First-principles data

With DFT (r2SCAN), we obtain for a scandium dopant on an antimony site (Sc_Sb) in rhombohedral SnSb2Te4 in No. 166 (substitution level 1/8) (remark: doubtful: it includes the strain energy of another functional's geometry) an energy of substitution of -3.2 eV.
With DFT-LDA, we obtain for a selenium dopant on a phosphorus site (Se_P) in cubic PdP3 in No. 204 (substitution level 1/24) (remark: doubtful: it includes the strain energy of another functional's geometry) an energy of substitution of 0.8 eV.
Calculations on an arsenic dopant on a tellurium site (As_Te) (site 7 of 8) in monoclinic Mo2WNbTe8 in No. 6 (substitution level 1/32) with r2SCAN+D3(BJ)-ATM (remark: doubtful: it includes the strain energy of another functional's geometry) yield an energy of substitution of 0.4 eV.
With SOGGA, we obtain for Bi substituting for Pt (site 1 of 2) in VPt3S8 in P-3m1 (1 in 9) (remark: doubtful: it includes the strain energy of another functional's geometry) an energy of substitution of 1.6 eV.
With DFT-LDA, we obtain for an indium dopant on a molybdenum site (In_Mo) (site 2 of 2) in orthorhombic TaMo2VS8 in No. 25 (substitution level 1/4) (remark: doubtful: it includes the strain energy of another functional's geometry) an energy of substitution of 4.7 eV.
Calculations on Si substituting for As in BaCaAs2 in P-6m2 (1 in 16) with PBEsol+D3 (remark: doubtful: it includes the strain energy of another functional's geometry) yield an energy of substitution of 1.9 eV.
With DFT (r2SCAN), we obtain for a ruthenium dopant on a vanadium site (Ru_V) in GaV2C MAX phase (substitution level 1/16) an energy of substitution of 1.4 eV.
With hybrid DFT (HSE06), we obtain for a gallium dopant on a lead site (Ga_Pb) in monoclinic PbMgKCs in No. 6 (substitution level 1/12) an energy of substitution of 1.2 eV.
With hybrid DFT (HSE06), we obtain for a tin dopant on a bismuth site (Sn_Bi) in orthorhombic Cs4Au2AsBi in No. 38 (substitution level 1/4) an energy of substitution of 1.0 eV.
Calculations on an indium dopant on a germanium site (In_Ge) in a sheet of SnGeTe3 (substitution level 1/6) with DFT (PBEsol) yield an energy of substitution of 0.0 eV.
Calculations on a carbon dopant on an oxygen site (C_O) in tetragonal YLaSbO2 in No. 107 (substitution level 1/10) with hybrid DFT (HSE06) (remark: doubtful: it includes the strain energy of another functional's geometry) yield an energy of substitution of 9.4 eV.
Calculations on Sr substituting for Mg in Mg2GeO4 in Fd-3m (1 in 8) with DFT (r2SCAN) (remark: doubtful) yield an energy of substitution of 2.2 eV.
With MACE-MPA-0 (machine-learned potential), we obtain for a silicon dopant on a phosphorus site (Si_P) in orthorhombic Ag3PSe4 in No. 31 (substitution level 1/4) an energy of substitution of -1.1 eV.
Calculations on an antimony dopant on a selenium site (Sb_Se) in cubic ordered Mg0.75Zn0.25Se in No. 215 (substitution level 1/16) with hybrid DFT (HSE06) (remark: doubtful: it includes the strain energy of another functional's geometry) yield an energy of substitution of 3.6 eV.
Calculations on S substituting for O (site 1 of 2) in K2Zn3O4 in C2/c (1 in 16) with DFT (PBEsol) yield an energy of substitution of 1.2 eV.
With AM05, we obtain for a chlorine dopant on a tellurium site (Cl_Te) in tetragonal AlAgTe2 in No. 122 (substitution level 1/16) (remark: doubtful: it includes the strain energy of another functional's geometry) an energy of substitution of 0.7 eV.
Calculations on an indium dopant on a tungsten site (In_W) in monoclinic WB in No. 15 (substitution level 1/14) with rev-vdW-DF2 (remark: doubtful: it includes the strain energy of another functional's geometry) yield an energy of substitution of 4.0 eV.
With PET-MAD-S 1.6+D3(BJ) (machine-learned potential), we obtain for an indium dopant on a tin site (In_Sn) in triclinic SnFrTe3 in No. 2 (substitution level 1/6) an energy of substitution of -0.4 eV.
With DFT (PBEsol), we obtain for a gold dopant on a molybdenum site (Au_Mo) in monoclinic MoB in No. 15 (substitution level 1/14) an energy of substitution of 3.5 eV.
Calculations on a nickel dopant on an iron site (Ni_Fe) in trigonal Fe2TiSr3O9 in No. 164 (substitution level 1/6) with DFT (r2SCAN) yield an energy of substitution of 2.0 eV.
Calculations on I substituting for Br (4-fold site) in CsLi2Br3 in P-4m2 (1 in 24) with DFT (r2SCAN) yield an energy of substitution of 0.7 eV.
With SevenNet-l3i5 (machine-learned potential), we obtain for Au substituting for Sn in NiAs-type PtSn in P63/mmc (1 in 16) an energy of substitution of 1.2 eV.
With AM05, we obtain for Sb substituting for Te in CaGeTe2 in R-3m (1 in 14) (remark: doubtful: it includes the strain energy of another functional's geometry) an energy of substitution of 1.6 eV.
Calculations on a cobalt dopant on a rhodium site (Co_Rh) (site 1 of 3) in orthorhombic Rh5La2B4 in No. 69 (substitution level 1/15) with r2SCAN+rVV10 yield an energy of substitution of 1.2 eV.